First-principles data

* initially clean Si(100)-p(2×2) with buckled dimers after adsorption of 10.2 N atoms per nm², reaction N(g) → N(surface), 1.18 nm² cell: r²SCAN+rVV10 (remark: this method missed its lab check on metals; a rebuilt layer, which a real surface needn't reach) ΔE_r averaged over coverage from 0 to this value -6.36 eV
* Br adsorbed on clean Rh(111), coverage 8.0 nm⁻², reaction 1/2 Br2(g) → Br(surface), 0.75 nm² cell: r²SCAN+rVV10 (remark: this method missed its lab check; r2SCAN+rVV10's magnetism here may be an artefact) ΔE_r averaged over coverage from 0 to this value -1.85 eV, mean reaction energy between 5.4 nm⁻² and this coverage -0.81 eV
* Ir(111)-(2×2)-O (0.25 ML O in fcc hollows) with 3.9 F per nm² adsorbed, reaction HF(g) → F(surface) + 1/2 H2(g), 1.02 nm² cell: r²SCAN+rVV10 (remark: this method missed its lab check) ΔE_r averaged over coverage from 0 to this value 0.10 eV
* β-Si3N4(10-10) with 4.5 NH2 and 4.5 NH per nm², after adsorbing 6.0 HCl per nm², reaction HCl(g) → HCl(surface, split or whole), 1.32 nm² cell: HSE06//r²SCAN+rVV10 (remark: not checked against measurements) ΔE_r averaged over coverage from 0 to this value -0.92 eV, mean reaction energy between 4.5 nm⁻² and this coverage -0.60 eV
* GaN(10-10) terminated by one F per top Ga and one H per top N, with 1.0 N/nm² substituted by 3 F apiece, reaction N(surface) + 3/2 F2(g) → 3 F(surface) + 1/2 N2(g), 0.99 nm² cell: rev-vdW-DF2//r²SCAN+rVV10 (remark: not checked against measurements; a rebuilt layer, which a real surface needn't reach) ΔE_r averaged over coverage from 0 to this value -7.88 eV
* Ge(100)-(2×1), with one H on each dimer atom, after replacing 0.8 H per nm² by F, reaction H(surface) + 1/2 F2(g) → F(surface) + 1/2 H2(g), 1.28 nm² cell: rev-vdW-DF2//r²SCAN+rVV10 (remark: r2SCAN+rVV10 missed its lab check on metals) ΔE_r averaged over coverage from 0 to this value -3.09 eV
* initially bare α-Al2O3(1-102), after adsorbing 6.6 HF per nm², reaction HF(g) → HF(surface, split or whole), 1.22 nm² cell: RPBE//r²SCAN+rVV10 (remark: not checked against measurements) ΔE_r averaged over coverage from 0 to this value -1.61 eV, mean reaction energy between 4.1 nm⁻² and this coverage -1.39 eV